DFT results

Crystal & Symmetry & Case & Method & Remark & Result \\
\hline
PdPt$_2$Cr & P4/mmm, No. 123 & Ni substitutional on Cr, site fraction 1/8 & SevenNet-0 (machine-learned potential) & - & ΔE$_{sub}$ 0.52 eV \\
Sc3GeS2 & - & (001) film, about 11 Å thick ({110} on the underlying cubic axes), with Ga for the outermost Sc & HSE12s & - & vacuum work function 4.89 eV \\
Li8S3O & Pm-3m & - & optB88-vdW & - & volume 13.9 Å3/atom \\
Al$_2$InTlPo$_4$ & I422, No. 97 & - & DFT-PBEsol & - & Debye temperature from elastic wave velocities 149.2 K \\
Ta$_3$HfSi$_2$ & Fmm2, No. 42 & (110)-oriented surface, film thickness 4.4 Å & AM05 & doubtful: it includes the strain energy of another functional's geometry & specific surface energy 2.58 J m-2 \\
PtCu4 & I4/m & - & PET-OMAD-S (machine-learned potential) & - & lowest optical phonon frequency at Γ (imaginary shown as negative) 130.3 1/cm \\
Sb$_2$Te$_2$O$_7$ & C2/m, No. 12 & - & MACE-MPA-0+D3(BJ) (machine-learned potential) & - & maximum phonon frequency at Γ (simulation cell) 679.9 1/cm \\
InAlSi$_2$S$_6$ & P312, No. 149 & - & rev-vdW-DF2 & - & conduction-band effective mass 0.22 m₀ \\
aluminum diboride & P6/mmm, No. 191 & Pt substitutional on Al, site fraction 1/24 & HSEsol+SOC & - & N(E) within ~0.4 eV of E$_F$ 0.114 states/eV per atom \\
CuLuO$_2$ & R-3m, No. 166 & Hf substitutional on Lu, site fraction 1/7 & DFT-HSE06 & doubtful: it includes the strain energy of another functional's geometry & ΔE$_{sub}$ 2.20 eV \\
L12 Ir$_3$Ti & Pm-3m, No. 221 & Mn substitutional on Ti, site fraction 1/8 & MACE-MPA-0 (machine-learned potential) & - & ΔE$_{sub}$ 2.44 eV \\
InAu$_2$IrSc$_4$ & C2/m, No. 12 & - & vdW-DF2 & - & N(E) within ~0.4 eV of E$_F$ 0.714 states/eV per atom \\
Ru4Pd4Sb3As & P-43m & - & MS-B86bl & - & N(E) within ~0.4 eV of E$_F$ 0.571 states/eV per atom; enthalpy of mixing ΔH$_{mix}$ from the F-43m end members RuPdSb and RuPdAs 6.185 meV per atom \\
Co$_5$Rh$_3$Ru$_2$ & P3m1, No. 156 & Fe substitutional on Co (site 5 of 5), dopant: Fe, 5% & DFT-r2SCAN & - & a 2.638 Å; lattice parameter c 20.73 Å; mean distance between the dopant and its 12 nearest neighbours 2.616 Å; volumetric strain based on volume per atom 0.225 % \\
NaAsS$_2$ & C2/c, No. 15 & - & r2SCAN+rVV10 & - & conduction-band effective mass 0.42 m₀ \\
Nb & Fd-3m & - & vdW-DF2 & - & N(E) within ~0.2 eV of E$_F$ 1.034 states/eV per atom \\